{"formula": "magnesium tin fluoride MgSnF6", "sg": "Fm-3m, No. 225", "xc": "DFT-PBEsol", "volume [Å³ per atom]": 15}
{"formula": "yttrium scandium gallium nitride Y3Sc2GaN6", "sg": "P4/mmm, No. 123", "xc": "HSE12", "volume [Å³ per atom]": 13}